Relaxed structures from a DFT study of C on Si's site near the interface of SiO2 on the polar faces of 4H-SiC

They can include metastable forms and reference structures, such as a clean host or a free molecule. Learned potentials proposed many of the starting structures, and made any amorphous part.

A periodic cell (C92H8O63Si119, charge +2), relaxed in HSE06:
282
Lattice="11.0972 0 0 -0.4268 11.089 0 -0.8096 0.6209 25.9901" pbc="T T T"
C 4.027 4.6 0.49
C 3.115 7.619 0.639
C 7.899 1.05 0.725
C 4.874 1.602 0.657
C 0.908 5.294 0.706
C 6.097 6.858 0.692
C 8.179 9.056 0.65
C 10.779 0.121 0.751
C 1.828 2.378 0.763
C 9.947 3.053 0.782
C 6.979 3.884 0.782
C 9.127 6.079 0.774
C 0.118 8.292 0.794
C 5.237 9.808 0.806
C 2.245 10.55 0.765
Si 2.703 5.836 1.15
Si 3.568 2.887 1.238
Si 5.686 5.122 1.293
Si 7.793 7.335 1.322
Si 4.817 8.074 1.344
Si 1.831 8.81 1.349
Si 9.909 9.51 1.347
Si 6.965 10.339 1.285
Si 1.388 0.66 1.378
Si 6.54 2.174 1.354
Si 0.542 3.576 1.378
Si 8.684 4.326 1.38
Si -0.283 6.588 1.424
Si 3.958 11.025 1.379
Si 9.571 1.372 1.491
C 2.709 5.831 3.112
C 6.547 2.146 3.237
C 3.577 2.889 3.162
C 5.685 5.108 3.193
C 7.832 7.324 3.212
C 4.833 8.064 3.223
C 1.857 8.799 3.233
C 9.946 9.52 3.239
C 6.986 10.312 3.194
C 1.418 0.664 3.259
C 9.554 1.388 3.328
C 0.573 3.605 3.259
C 8.692 4.36 3.255
C -0.266 6.569 3.278
C 3.984 11.028 3.25
Si 5.265 3.385 3.841
Si 2.296 4.121 3.815
Si 7.396 5.599 3.843
Si 4.403 6.334 3.821
Si 1.455 7.065 3.842
Si 6.547 8.57 3.832
Si 6.122 0.428 3.864
Si 3.135 1.174 3.858
Si 0.163 1.895 3.917
Si 8.254 2.636 3.883
Si 10.402 4.844 3.884
Si 9.537 7.806 3.874
Si 3.559 9.3 3.868
Si 0.569 10.023 3.872
Si 8.681 10.753 3.894
C 5.283 3.377 5.74
C 2.315 4.12 5.729
C 7.414 5.596 5.737
C 4.424 6.338 5.724
C 1.467 7.067 5.738
C 6.562 8.562 5.73
C 6.14 0.412 5.753
C 3.153 1.168 5.759
C 0.171 1.894 5.793
C 8.267 2.63 5.765
C 10.415 4.847 5.764
C 9.557 7.805 5.759
C 3.578 9.299 5.759
C 0.591 10.025 5.768
C 8.695 10.752 5.775
Si 1.454 0.663 6.401
Si 9.552 1.393 6.382
Si 6.559 2.133 6.375
Si 3.586 2.887 6.385
Si 0.613 3.625 6.376
Si 8.702 4.359 6.365
Si 5.704 5.106 6.355
Si 2.737 5.838 6.379
Si -0.24 6.575 6.363
Si 7.841 7.325 6.356
Si 4.859 8.061 6.367
Si 1.88 8.792 6.385
Si 9.985 9.528 6.395
Si 6.99 10.273 6.394
Si 4.009 11.021 6.39
C 8.717 4.357 8.245
C 5.712 5.111 8.238
C -0.224 6.582 8.241
C 7.849 7.334 8.232
C 1.466 0.668 8.291
C 9.562 1.39 8.257
C 6.566 2.123 8.257
C 3.599 2.884 8.283
C 0.632 3.628 8.258
C 2.746 5.841 8.276
C 4.873 8.063 8.262
C 1.893 8.796 8.276
C 9.997 9.535 8.28
C 7 10.279 8.285
C 4.021 11.02 8.286
Si 6.981 3.853 8.834
Si 9.155 6.115 8.822
Si 7.864 0.913 8.921
Si 4.873 1.647 8.944
Si 1.901 2.397 8.929
Si 10.031 3.103 8.852
Si 4.024 4.604 8.918
Si 1.045 5.345 8.914
Si 6.155 6.828 8.886
Si 3.18 7.563 8.918
Si 0.191 8.299 8.905
Si 8.288 9.044 8.906
Si 5.299 9.78 8.925
Si 2.324 10.518 8.92
Si -0.672 11.263 8.913
C 10.059 3.09 10.715
C 6.983 3.844 10.682
C 9.165 6.123 10.668
C 7.881 0.922 10.827
C 1.91 2.41 10.831
C 4.039 4.609 10.82
C 1.055 5.343 10.82
C 6.168 6.829 10.778
C 3.195 7.569 10.821
C 0.198 8.296 10.793
C 8.297 9.047 10.798
C 5.312 9.784 10.825
C 2.332 10.523 10.807
C -0.666 11.276 10.8
C 4.881 1.65 10.869
Si 8.723 4.365 11.092
Si 1.474 0.679 11.42
Si 5.77 5.097 11.39
Si -0.257 6.565 11.408
Si 7.88 7.304 11.393
Si 1.899 8.802 11.437
Si 10.015 9.547 11.408
Si 9.587 1.428 11.473
Si 6.606 2.165 11.465
Si 3.603 2.906 11.514
Si 0.607 3.628 11.474
Si 2.767 5.848 11.465
Si 4.904 8.063 11.471
Si 7.018 10.284 11.454
Si 4.026 11.001 11.496
C 8.768 4.322 12.813
C 1.5 0.675 13.268
C 5.841 5.073 13.259
C -0.266 6.529 13.303
C 7.922 7.261 13.279
C 1.901 8.793 13.31
C 10.038 9.556 13.271
C 7.036 10.279 13.336
C 9.606 1.449 13.438
C 6.64 2.171 13.388
C 0.587 3.627 13.417
C 2.808 5.859 13.362
C 4.945 8.05 13.398
C 4.043 10.976 13.411
C 3.603 2.921 13.465
Si 7.654 5.435 13.796
Si 8.371 2.88 13.89
Si 10.21 4.794 13.857
Si 4.582 6.297 13.933
Si 1.44 7.07 13.918
Si 9.612 7.815 13.858
Si 0.639 10.05 13.909
Si 8.746 10.773 13.944
Si 6.186 0.43 14.007
Si 3.185 1.147 13.977
Si 0.253 1.873 14.01
Si 5.37 3.414 13.973
Si 6.684 8.525 13.973
Si 2.27 4.202 14.062
Si 3.587 9.212 14.052
C 8.729 4.413 15.131
H 1.285 7.133 15.367
O 4.861 6.161 15.548
O 9.556 7.943 15.48
O 0.707 10.225 15.546
O 6.077 0.452 15.62
O 3 1.025 15.601
O 5.561 3.63 15.59
O 7.018 8.557 15.592
O 8.755 10.511 15.563
O 0.495 1.668 15.653
O 2.038 4.503 15.667
O 3.42 8.925 15.663
Si 8.51 9.005 16.144
H 8.708 4.457 16.215
Si 1.582 0.547 16.253
Si 5.253 4.916 16.532
H 10.502 1.873 17.029
Si 2.475 5.15 17.105
O 2.551 6.765 17.088
Si 3.195 8.254 17.143
Si 6.319 0.743 17.191
O 7.54 1.786 17.286
O 3.946 4.565 17.4
O 6.343 5.283 17.65
O 8.789 8.966 17.7
O 1.316 11.503 17.847
O 5.008 1.391 17.901
O 10.122 1.6 17.87
O 4.624 8.235 17.88
O 6.197 10.395 17.884
O 2.207 9.127 18.061
Si 8.712 2.184 18.344
O 1.59 4.601 18.331
O 8.799 3.813 18.444
O 9.04 6.51 18.674
Si 5.69 9.103 18.719
Si 8.475 8.001 18.957
Si 1.611 10.325 18.956
O 6.866 8.077 19.112
Si 4.671 2.226 19.253
O 3.114 2.63 19.302
Si 5.994 5.048 19.262
O 5.611 3.493 19.438
Si 8.811 5.092 19.439
Si 1.991 3.724 19.649
O 8.322 1.475 19.725
H 4.936 5.934 19.738
O 0.239 9.922 19.657
O 7.348 5.25 20.116
O 5.04 9.653 20.098
O 0.655 2.997 20.171
O 2.653 10.668 20.192
O 9.155 8.611 20.267
O 5.013 1.249 20.507
O 9.934 4.875 20.568
Si 4.174 10.822 20.747
Si -0.873 9.693 20.8
O 2.523 4.691 20.866
Si 8.825 1.161 21.241
Si -0.41 3.604 21.24
O 9.523 11.06 21.211
O 9.66 2.494 21.695
O 1.116 6.701 21.794
O -0.174 9.009 22.097
O 7.609 0.827 22.183
Si 1.713 5.24 22.159
O 4.606 10.588 22.405
O 0.485 4.217 22.466
Si 0.196 7.607 22.761
O 9.953 6.774 23.184
C 5.036 11.237 23.416
O 2.582 5.421 23.515
O 4.936 1.262 23.746
O 8.732 4.49 24.121
O 1.092 7.873 24.097
O 4.229 3.61 24.236
O 6.535 8.344 24.241
O 5.89 10.758 24.229
O 9.717 2.085 24.335
O 5.076 5.978 24.32
O 3.862 8.174 24.272
O 2.31 10.117 24.347
O 8.508 10.499 24.299
O 2.489 1.598 24.406
O -0.115 11.199 24.354
Si 9.525 5.89 24.454
Si 3.718 5.097 24.599
Si 3.961 2.147 24.786
Si 5.244 7.511 24.815
Si 2.373 8.552 24.782
Si 7.157 9.757 24.772
Si 1.384 11.301 24.914
Si 9.525 11.668 24.867
Si 8.709 3.139 25.035
O 7.357 2.142 25.336
O -0.179 5.662 25.3
O 8.493 6.801 25.337
H 0.933 3.014 25.66
H 6.208 4.489 25.679
H -0.695 8.862 25.69
H 4.359 10.422 25.71

A periodic cell (C91H8O63Si120), relaxed in r2SCAN:
282
Lattice="11.0972 0 0 -0.4268 11.089 0 -0.8096 0.6209 25.9901" pbc="T T T"
C 4.072 4.635 0.498
C 4.921 1.614 0.642
C 3.166 7.607 0.645
C 1.877 2.373 0.748
C 9.968 3.035 0.654
C 0.983 5.31 0.735
C 6.178 6.851 0.716
C 10.864 0.084 0.764
C 7.024 3.856 0.78
C 9.193 6.049 0.787
C 0.19 8.278 0.818
C 8.297 9.005 0.786
C 5.303 9.776 0.82
C 2.31 10.568 0.793
C 7.875 0.871 1.097
Si 3.621 2.895 1.224
Si 2.762 5.845 1.187
Si 6.566 2.148 1.346
Si 0.583 3.57 1.331
Si 5.74 5.115 1.298
Si 1.46 0.658 1.4
Si 9.627 1.345 1.395
Si 8.731 4.299 1.35
Si -0.222 6.575 1.442
Si 7.87 7.291 1.374
Si 4.869 8.05 1.353
Si 1.901 8.811 1.355
Si 10 9.483 1.416
Si 7.003 10.203 1.41
Si 4.032 11.022 1.375
C 2.748 5.824 3.136
C 3.611 2.883 3.156
C 0.599 3.594 3.224
C 8.734 4.332 3.235
C 5.725 5.092 3.199
C 4.873 8.043 3.238
C 1.903 8.791 3.244
C 1.462 0.658 3.272
C 9.586 1.371 3.284
C 6.585 2.123 3.255
C -0.23 6.558 3.292
C 7.877 7.287 3.254
C 10.005 9.507 3.285
C 7.017 10.25 3.298
C 4.033 11.017 3.255
Si 5.295 3.375 3.846
Si 2.326 4.107 3.811
Si 4.441 6.315 3.84
Si 6.158 0.401 3.896
Si 3.18 1.164 3.863
Si 0.201 1.885 3.902
Si 8.296 2.615 3.879
Si 10.436 4.827 3.882
Si 7.438 5.564 3.858
Si 1.492 7.056 3.858
Si 9.579 7.786 3.907
Si 6.58 8.511 3.888
Si 3.603 9.285 3.881
Si 0.621 10.013 3.898
Si 8.728 10.733 3.912
C 5.306 3.364 5.745
C 2.331 4.107 5.726
C 7.439 5.573 5.749
C 4.448 6.323 5.74
C 6.162 0.402 5.777
C 3.179 1.158 5.763
C 0.187 1.885 5.782
C 8.292 2.615 5.763
C 10.435 4.835 5.762
C 1.487 7.058 5.752
C 9.579 7.793 5.783
C 6.584 8.535 5.771
C 3.605 9.287 5.773
C 0.62 10.015 5.786
C 8.723 10.745 5.789
Si 1.474 0.656 6.407
Si 9.573 1.384 6.394
Si 6.581 2.125 6.388
Si 3.603 2.878 6.391
Si 0.63 3.616 6.381
Si 8.724 4.344 6.378
Si 5.726 5.094 6.372
Si 2.754 5.826 6.389
Si -0.221 6.562 6.38
Si 7.864 7.303 6.384
Si 4.875 8.046 6.395
Si 1.903 8.782 6.403
Si 10.008 9.518 6.413
Si 7.011 10.259 6.412
Si 4.028 11.011 6.407
C 1.472 0.663 8.293
C 9.57 1.383 8.262
C 6.577 2.119 8.266
C 3.609 2.877 8.287
C 0.637 3.619 8.257
C 8.726 4.347 8.252
C 5.723 5.1 8.252
C 2.754 5.83 8.284
C -0.218 6.57 8.253
C 7.858 7.318 8.253
C 4.88 8.051 8.283
C 1.901 8.786 8.289
C 10.004 9.525 8.291
C 7.009 10.268 8.297
C 4.029 11.011 8.297
Si 9.159 6.102 8.842
Si 7.868 0.908 8.928
Si 1.904 2.395 8.929
Si 10.033 3.098 8.859
Si 6.989 3.848 8.852
Si 4.028 4.599 8.93
Si 1.048 5.339 8.92
Si 6.159 6.819 8.907
Si 3.181 7.554 8.933
Si 0.192 8.291 8.915
Si 8.29 9.035 8.921
Si 5.302 9.774 8.94
Si 2.326 10.514 8.927
Si -0.671 11.258 8.916
Si 4.877 1.644 8.95
C 10.044 3.091 10.716
C 6.979 3.841 10.7
C 9.158 6.114 10.688
C 7.87 0.915 10.832
C 1.903 2.408 10.827
C 4.033 4.605 10.834
C 1.048 5.343 10.826
C 6.161 6.821 10.8
C 3.187 7.562 10.834
C 0.186 8.291 10.801
C 8.286 9.04 10.811
C 5.303 9.777 10.841
C 2.324 10.519 10.81
C -0.675 11.269 10.801
C 4.875 1.645 10.876
Si 8.727 4.349 11.119
Si 1.468 0.673 11.409
Si 5.766 5.085 11.41
Si -0.263 6.559 11.417
Si 7.877 7.293 11.41
Si 1.89 8.795 11.434
Si 10.004 9.539 11.41
Si 9.578 1.421 11.461
Si 6.601 2.156 11.469
Si 3.595 2.896 11.511
Si 0.599 3.624 11.459
Si 2.762 5.84 11.476
Si 4.896 8.051 11.483
Si 7.011 10.276 11.465
Si 4.018 10.994 11.499
C 8.732 4.337 12.841
C 1.47 0.682 13.252
C 5.811 5.072 13.288
C -0.292 6.537 13.318
C 7.894 7.268 13.303
C 1.871 8.799 13.306
C 10.004 9.558 13.273
C 9.573 1.451 13.422
C 6.616 2.171 13.398
C 0.561 3.637 13.394
C 2.783 5.859 13.383
C 4.915 8.047 13.42
C 7.009 10.282 13.354
C 4.017 10.98 13.422
C 3.578 2.917 13.466
Si 7.632 5.434 13.821
Si 8.353 2.875 13.899
Si 10.191 4.792 13.866
Si 1.415 7.075 13.918
Si 9.587 7.819 13.874
Si 0.604 10.055 13.881
Si 8.723 10.78 13.95
Si 6.162 0.433 14.014
Si 3.151 1.146 13.974
Si 0.214 1.89 13.967
Si 5.343 3.403 13.979
Si 2.242 4.19 14.049
Si 4.56 6.292 13.96
Si 6.654 8.525 13.984
Si 3.554 9.214 14.043
C 8.719 4.401 15.165
H 1.246 7.156 15.364
O 9.52 7.958 15.504
O 0.624 10.253 15.514
O 6.044 0.487 15.635
O 2.929 1.035 15.6
O 0.413 1.733 15.599
O 5.511 3.593 15.611
O 4.839 6.143 15.588
O 6.969 8.56 15.614
O 8.714 10.523 15.578
O 1.999 4.468 15.664
O 3.356 8.929 15.652
Si 1.455 0.609 16.176
Si 8.461 9.017 16.159
H 8.708 4.433 16.251
Si 5.204 4.875 16.556
Si 2.419 5.127 17.093
O 2.479 6.735 17.073
Si 3.018 8.269 17.112
Si 6.247 0.73 17.218
O 7.495 1.756 17.375
O 3.887 4.545 17.425
O 6.293 5.179 17.706
O 8.713 8.972 17.727
O 1.503 0.498 17.772
O 4.942 1.381 17.93
O 4.4 8.3 17.931
O 1.848 9.087 17.866
O 6.127 10.366 17.868
O 9.983 1.467 18.036
O 1.517 4.595 18.325
H -0.282 1.744 18.426
Si 8.611 2.187 18.455
O 8.809 3.806 18.522
O 8.922 6.526 18.73
Si 5.535 9.119 18.736
Si 1.361 10.331 18.783
Si 8.328 8.02 18.971
O 6.716 8.05 19.064
Si 4.568 2.121 19.337
O 3.021 2.616 19.312
Si 5.902 4.951 19.309
O 5.513 3.406 19.541
Si 8.73 5.108 19.495
O -0.043 10.062 19.535
Si 1.95 3.751 19.652
H 4.858 5.867 19.758
O 2.492 10.679 19.837
O 8.091 1.625 19.894
O 4.939 9.682 20.098
O 0.574 3.059 20.184
O 7.261 5.179 20.169
O 8.974 8.654 20.304
O 4.817 1.126 20.572
O 9.857 4.949 20.642
O 2.496 4.74 20.847
Si 10.057 9.762 20.76
Si 3.837 10.676 20.786
Si 8.743 1.298 21.324
Si -0.432 3.709 21.294
O 9.263 11.078 21.282
O 1.127 6.806 21.741
O 9.654 2.564 21.769
O -0.176 9.143 21.983
Si 1.739 5.359 22.146
O 3.614 10.232 22.262
O 7.519 1.139 22.381
O 0.51 4.325 22.477
Si 0.264 7.785 22.7
O 10.02 6.991 23.186
O 2.628 5.588 23.482
Si 6.754 1.371 23.77
O 5.161 1.498 23.824
O 9.134 4.584 23.929
O 1.163 8.06 24.016
O 4.163 3.728 24.236
O 9.766 1.974 24.345
O 5.176 6.024 24.333
O 3.919 8.129 24.303
O 6.564 8.52 24.303
O 0.057 11.222 24.328
O 2.588 1.643 24.384
Si 9.687 6.034 24.424
O 8.833 10.273 24.375
O 7.353 2.707 24.527
O 2.5 10.173 24.527
Si 3.749 5.222 24.594
Si 4.055 2.223 24.739
O 6.523 11.15 24.702
Si 8.872 3.256 24.813
Si 5.335 7.569 24.838
Si 2.465 8.598 24.787
Si 7.372 9.794 24.94
Si 1.533 11.351 24.94
Si 9.698 11.58 24.899
O -0.03 5.828 25.279
O 8.513 6.757 25.315
H 1.003 2.975 25.642
H 6.233 4.456 25.677
H -0.646 8.867 25.712
H 4.516 10.433 25.716
